Computed values

## Sc3InN4 in Pmmm
MACE-MPA-0 (machine-learned potential) results
volume: 12 Å³ per atom

## Mg<sub>3</sub>YFeZn in Cmmm, no. 65
PBE results
volume: 20 Å³ per atom